Q: What does RPBE on rescaled r2SCAN geometries give for an unsupported (001) film with a thickness of 1.07 nm, made of TiSi2 (space group Fddd) (5-atomic-layer slab, current in the [1-10] direction at 300 K, axes chosen so that a < b < c) (remark: not checked against measurements; functionals differ widely on its moments)?
A: The ballistic conductance normalised to width is 4.76 G₀/nm, the Sharvin conductance per unit area is 0.343 ×10¹⁵ S/m², the specific ballistic conductance (G/A) divided by its bulk value is 0.559 and the conductivity ratio σ/σ_bulk assuming equal, constant relaxation times is 0.312.

Q: What does PBEsol on rescaled r2SCAN geometries give for an unsupported (110) film with a thickness of 1.21 nm, made of Rh (space group Fm-3m) (9 atomic layers thick, top surface covered by an ordered chlorine overlayer at 9.8 atoms nm⁻², T = 300 K, current ∥ [001]) (remark: not checked against measurements; functionals differ widely on its moments; the adsorbed atoms are so close that they probably repel and overlap)?
A: The ballistic conductance normalised to width is 20.1 G₀/nm, the Sharvin conductance per unit area is 1.29 ×10¹⁵ S/m², the specific ballistic conductance (G/A) divided by its bulk value is 0.540, the conductivity ratio σ/σ_bulk assuming equal, constant relaxation times is 0.271 and the ballistic conductance ratio G/G_clean (same crystallographic direction) is 0.799.

Task: estimate the RPBE on rescaled r2SCAN geometries result for an unsupported (010) film with a thickness of 1.08 nm, made of PtSi (space group Pnma) (6 atomic layers thick, [100] transport direction, T = 300 K) (remark: not checked against measurements).
Answer: ballistic conductance per unit width at E − EF = -0.2 eV 5.37 G₀/nm, ballistic conductance per unit width at E − EF = -0.1 eV 5.27 G₀/nm, ballistic conductance per unit width at E − EF = +0.1 eV 5.30 G₀/nm and ballistic conductance per unit width at E − EF = +0.2 eV 4.77 G₀/nm

Q: What does PBEsol on rescaled r2SCAN geometries give for an unsupported (101) film with a thickness of 0.37 nm, made of CuAl2 (space group I4/mcm) (6 atomic planes, Al termination top and bottom, bulk-truncated d12(Al–Cu) = 0.34 Å, 300 K, I ∥ [1-1-1]) (remark: not checked against measurements)?
A: The ballistic conductance per unit width at E − EF = -0.2 eV is 5.21 G₀/nm, the ballistic conductance per unit width at E − EF = -0.1 eV is 4.59 G₀/nm, the ballistic conductance per unit width at E − EF = +0.1 eV is 4.28 G₀/nm and the ballistic conductance per unit width at E − EF = +0.2 eV is 3.80 G₀/nm.

Q: What does PBEsol + non-self-consistent spin-orbit coupling on rescaled r2SCAN geometries give for a free-standing 0.75 nm thick (111) film of Mo3Al (space group Pm-3n) (11 atomic layers, both faces Al-terminated, 300 K, current along [1-21]) (remark: not checked against measurements)?
A: The ballistic conductance normalised to width is 2.21 G₀/nm, the Sharvin conductance per unit area is 0.230 ×10¹⁵ S/m², the specific ballistic conductance (G/A) divided by its bulk value is 0.457 and the conductivity ratio σ/σ_bulk assuming equal, constant relaxation times is 0.109.

Task: estimate the RPBE on rescaled r2SCAN geometries result for a free-standing 1.75 nm thick (0001) film of MoP (space group P-6m2) (11 atomic layers, both faces P-terminated, 300 K, current along [1-100]) (remark: not checked against measurements).
Answer: ballistic conductance normalised to width 11.8 G₀/nm, Sharvin conductance per unit area 0.519 ×10¹⁵ S/m², specific ballistic conductance (G/A) divided by its bulk value 0.870 and conductivity ratio σ/σ_bulk assuming equal, constant relaxation times 0.543

Task: estimate the r2SCAN meta-GGA result for an unsupported (100) film with a thickness of 0.43 nm, made of Mo3Si (space group Pm-3n) (3 atomic planes, top and bottom surfaces both Mo/Si-terminated, 300 K, in-plane transport along the more conductive <100> direction) (remark: not checked against measurements; magnetic here, unlike the bulk, perhaps spuriously).
Answer: ballistic conductance normalised to width 5.10 G₀/nm, Sharvin conductance per unit area 0.923 ×10¹⁵ S/m², specific ballistic conductance (G/A) divided by its bulk value 1.12, conductivity ratio σ/σ_bulk assuming equal, constant relaxation times 0.935 and relative contribution of the majority spin channel to the total ballistic conductance 43 %

Task: estimate the PBEsol + non-self-consistent spin-orbit coupling on rescaled r2SCAN geometries result for an unsupported (0001) film with a thickness of 1.85 nm, made of WC (space group P-6m2) (13 atomic layers, W-terminated on both sides, T = 300 K, transport along [11-20]) (remark: not checked against measurements).
Answer: ballistic conductance normalised to width 8.88 G₀/nm, Sharvin conductance per unit area 0.374 ×10¹⁵ S/m², specific ballistic conductance (G/A) divided by its bulk value 1.25 and conductivity ratio σ/σ_bulk assuming equal, constant relaxation times 1.25

Q: What does RPBE on rescaled r2SCAN geometries give for an unsupported (0001) film with a thickness of 2.99 nm, made of Ru (space group P6_3/mmc) (14 atomic layers thick, top surface covered by an ordered nitrogen overlayer at 7.9 atoms nm⁻², T = 300 K, current ∥ [1-100]) (remark: not checked against measurements)?
A: The ballistic conductance per unit width at E − EF = -0.2 eV is 49.1 G₀/nm, the ballistic conductance per unit width at E − EF = -0.1 eV is 50.3 G₀/nm, the ballistic conductance per unit width at E − EF = +0.1 eV is 51.4 G₀/nm and the ballistic conductance per unit width at E − EF = +0.2 eV is 52.7 G₀/nm.

Task: estimate the RPBE on rescaled r2SCAN geometries result for an unsupported (111) film with a thickness of 0.21 nm, made of Cu (space group Fm-3m) (conduction along [10-1] at 300 K, thickness of 1 atomic plane) (remark: not checked against measurements).
Answer: ballistic conductance per unit width at E − EF = -0.2 eV 3.38 G₀/nm, ballistic conductance per unit width at E − EF = -0.1 eV 3.43 G₀/nm, ballistic conductance per unit width at E − EF = +0.1 eV 3.51 G₀/nm and ballistic conductance per unit width at E − EF = +0.2 eV 3.54 G₀/nm

Task: estimate the DFT (PBEsol) result for a free-standing 0.9 nm thick (111) film of Pt (space group Fm-3m) (4 atomic layers, 300 K, current along [10-1]) (remark: not checked against measurements).
Answer: ballistic conductance normalised to width 22.1 G₀/nm, Sharvin conductance per unit area 1.89 ×10¹⁵ S/m², specific ballistic conductance (G/A) divided by its bulk value 0.884 and conductivity ratio σ/σ_bulk assuming equal, constant relaxation times 0.755

Task: estimate the RPBE on rescaled r2SCAN geometries result for an unsupported (111) film with a thickness of 0.44 nm, made of Ir (space group Fm-3m) (2 atomic layers thick, [1-21] transport direction, T = 300 K) (remark: not checked against measurements).
Answer: ballistic conductance normalised to width 12.0 G₀/nm, Sharvin conductance per unit area 2.07 ×10¹⁵ S/m², specific ballistic conductance (G/A) divided by its bulk value 1.05 and conductivity ratio σ/σ_bulk assuming equal, constant relaxation times 0.721

Q: What does PBEsol on rescaled r2SCAN geometries give for an unsupported (100) film with a thickness of 2.19 nm, made of PtAl (space group P2_13) (slab of 18 atomic layers ending in Al/Pt on each side, both truncated 0.92 Å above the next Al/Pt plane, 300 K, current flow along the in-plane <100> axis of lower conductance) (remark: not checked against measurements)?
A: The ballistic conductance normalised to width is 5.49 G₀/nm, the Sharvin conductance per unit area is 0.194 ×10¹⁵ S/m², the specific ballistic conductance (G/A) divided by its bulk value is 0.930 and the conductivity ratio σ/σ_bulk assuming equal, constant relaxation times is 0.865.

Task: estimate the PBEsol on rescaled r2SCAN geometries result for an unsupported (110) film with a thickness of 1.88 nm, made of CoSi2 (space group Fm-3m) (10 atomic layers thick, [1-10] transport direction, T = 300 K) (remark: not checked against measurements).
Answer: ballistic conductance normalised to width 16.3 G₀/nm, Sharvin conductance per unit area 0.673 ×10¹⁵ S/m², specific ballistic conductance (G/A) divided by its bulk value 0.837 and conductivity ratio σ/σ_bulk assuming equal, constant relaxation times 0.720

Q: What does RPBE on rescaled r2SCAN geometries give for an unsupported (110) film with a thickness of 0.67 nm, made of W (space group Im-3m) (3 atomic layers thick, top surface covered by an ordered fluorine overlayer at 7 atoms nm⁻², T = 300 K, current ∥ [1-1-1]) (remark: not checked against measurements)?
A: The ballistic conductance normalised to width is 8.07 G₀/nm, the Sharvin conductance per unit area is 0.922 ×10¹⁵ S/m², the specific ballistic conductance (G/A) divided by its bulk value is 1.07, the conductivity ratio σ/σ_bulk assuming equal, constant relaxation times is 0.676 and the ballistic conductance ratio G/G_clean (same crystallographic direction) is 0.668.

Q: What does r2SCAN meta-GGA give for an unsupported (100) film with a thickness of 0.5 nm, made of Nb (space group Im-3m) (3 atomic layers thick, [011] transport direction, T = 300 K) (remark: not checked against measurements)?
A: The ballistic conductance per unit width at E − EF = -0.2 eV is 8.53 G₀/nm, the ballistic conductance per unit width at E − EF = -0.1 eV is 8.14 G₀/nm, the ballistic conductance per unit width at E − EF = +0.1 eV is 6.02 G₀/nm and the ballistic conductance per unit width at E − EF = +0.2 eV is 4.62 G₀/nm.